Simulation summary

MgNbZn2 [P4/mmm, no. 123] by DFT-r2SCAN -> ΔEf -0.1 eV atom⁻¹
GeV4Se4S4 [F-43m, no. 216] by DFT-r2SCAN -> ΔEf -0.9 eV atom⁻¹
Cu2Te2O5Cl2 [P-4, no. 81] by DFT-r2SCAN -> ΔEf -0.9 eV atom⁻¹
Cs2ZrAs2O6 [P-3m1, no. 164] by DFT-r2SCAN -> ΔEf -2.2 eV atom⁻¹
CsRb2AsS4 [I-42m, no. 121] by r2SCAN+rVV10 -> ΔEf -1.0 eV atom⁻¹
Fe10GaB3 [Fm-3m, no. 225] by DFT-r2SCAN -> ΔEf -0.1 eV atom⁻¹
Ta2Ni9Cu [P4/mmm, no. 123] by DFT-r2SCAN -> ΔEf -0.2 eV atom⁻¹
LaNiZn [P-62m] by DFT-r2SCAN -> ΔEf -0.4 eV atom⁻¹
LaYPS [R3m, no. 160] by DFT-r2SCAN -> ΔEf -2.2 eV atom⁻¹
AuScSnS3 [Cmcm] by DFT-r2SCAN -> ΔEf -1.1 eV atom⁻¹
LaTaN3 [P1] by DFT-r2SCAN -> ΔEf -1.4 eV atom⁻¹
AgGaSn [Cm, no. 8] by DFT-r2SCAN -> ΔEf 0.1 eV atom⁻¹